Calculated properties

| crystal | symmetry | theory | S K-edge linear dichroism [Mb] | energy of the first S K-edge peak below the conduction band minimum (BSE) [eV] |
|---|---|---|---|---|
| SOF2 | Cm | BSE on r2SCAN | 1.87 | 6.8 |
| (SF3)(BF4) | Pnma | BSE on r2SCAN | 2.02 | 7.4 |